When the (1 0 1) surface plane of AgSc₄Mg (No. 123) (t_film = 12.6 Å) is calculated with HSE12 (remark: doubtful: it includes the strain energy of another functional's geometry), the surface energy σ is 1.3 J m-2.

When the (112̄0) surface plane of ordered LaCuGe₀.₅Sn₀.₅ (No. 187) (t_film = 4.4 Å) is calculated with HSE (remark: doubtful: it includes the strain energy of another functional's geometry), the surface energy σ is 1.1 J m-2.

When the (112̄0) surface plane of Y₄SnC₂Bi (No. 187) (t_film = 3.6 Å) is calculated with GGA-PBEsol, the surface energy σ is 1.0 J m-2.

We ran GGA-PBEsol on the (1 0 0) surface plane of InZn₂Au₂ (No. 139) (t_film = 9.2 Å) and found that its surface energy σ is 0.9 J m-2.

When the (010) surface of SrZnO2 (Pna21) (10.8 Å film) is calculated with HSE (remark: doubtful: it includes the strain energy of another functional's geometry), the surface energy σ is 0.7 J m-2.

We ran WC on the (0 1 0) surface plane of Cr₂MnAg₂S₆ (No. 12) (t_film = 10.2 Å) (remark: doubtful: it includes the strain energy of another functional's geometry) and found that its surface energy σ is 0.7 J m-2.

We ran AM05 on the (112̄0) surface plane of GaAuTi₄C₂ (No. 187) (t_film = 7.6 Å) (remark: doubtful: it includes the strain energy of another functional's geometry) and found that its surface energy σ is 2.5 J m-2.

When the (1 1 0) surface plane of BiHgBaRb (No. 216) (t_film = 5.9 Å) is calculated with MACE-MPA-0+D3(BJ) (machine-learned potential), the surface energy σ is 0.4 J m-2.

We ran PET-MAD-S 1.6 (machine-learned potential) on the (1 1 0) surface plane of BiF₃ (No. 63) (t_film = 13.7 Å) and found that its surface energy σ is 0.5 J m-2.

We ran GGA-PBEsol on the (110) surface of MnSn4Te5 (I4) (13.8 Å film) (remark: not the ground state) and found that its surface energy σ is 0.3 J m-2.

We ran rSCAN on the (1 0 0) surface plane of AlB₂As₃ (No. 119) (t_film = 8.9 Å) (remark: doubtful: it includes the strain energy of another functional's geometry) and found that its surface energy σ is 1.0 J m-2.

When the (112̄0) surface plane of Ni₃C (No. 182) (t_film = 11.3 Å) is calculated with HSE (remark: doubtful: it includes the strain energy of another functional's geometry), the surface energy σ is 2.3 J m-2.

We ran r²SCAN on the (0 0 1) surface plane of AlBiO₃ (No. 54) (t_film = 9.8 Å) and found that its surface energy σ is 1.7 J m-2.

We ran DFT-LDA on the (0 0 1) surface plane of α-FeSi₂ (t_film = 20.4 Å) (remark: doubtful: it includes the strain energy of another functional's geometry) and found that its surface energy σ is 2.4 J m-2.

When the (1 0 0) surface plane of RhLaGeO (No. 129) (t_film = 6.2 Å) is calculated with GAM (remark: doubtful: it includes the strain energy of another functional's geometry), the surface energy σ is 1.0 J m-2.

We ran MS1 on the (0 0 1) surface plane of Ag₃Au₂ (No. 12) (t_film = 4.5 Å) (remark: doubtful: it includes the strain energy of another functional's geometry) and found that its surface energy σ is 1.1 J m-2.

We ran WC on the (100) surface of La4RuIr (Cmmm) (14.1 Å film) (remark: doubtful: it includes the strain energy of another functional's geometry) and found that its surface energy σ is 0.8 J m-2.

We ran optB88-vdW on the (112̄0) surface plane of In₂NiPt₃La₂ (No. 156) (t_film = 4.6 Å) (remark: doubtful: it includes the strain energy of another functional's geometry) and found that its surface energy σ is 1.2 J m-2.

When the (1 0 0) surface plane of ordered Sc₀.₂In₀.₆Ga₀.₂N (No. 44) (t_film = 5.2 Å) is calculated with HSE (remark: doubtful: it includes the strain energy of another functional's geometry), the surface energy σ is 1.6 J m-2.

When the (1 0 0) surface plane of AlCa₂F₈ (No. 12) (t_film = 13.1 Å) is calculated with mBEEF (remark: doubtful: it includes the strain energy of another functional's geometry), the surface energy σ is 0.7 J m-2.

We ran HSE on the (0 0 1) surface plane of SnNi₈As₂ (No. 2) (t_film = 12.0 Å) (remark: doubtful: it includes the strain energy of another functional's geometry) and found that its surface energy σ is 1.7 J m-2.

When the (1 0 1) surface plane of Al₄CoGd₂Ge₂ (No. 139) (t_film = 8.0 Å) is calculated with vdW-DF2 (remark: doubtful: it includes the strain energy of another functional's geometry), the surface energy σ is 1.0 J m-2.

When the (112̄0) surface plane of BiIn (No. 186) (t_film = 4.7 Å) is calculated with PET-MAD-S 1.6 (machine-learned potential), the surface energy σ is 0.3 J m-2.

When the (0 1 0) surface plane of BiSn₃In (No. 11) (t_film = 6.0 Å) is calculated with PBEsol+D3(BJ) (remark: doubtful: it includes the strain energy of another functional's geometry), the surface energy σ is 0.8 J m-2.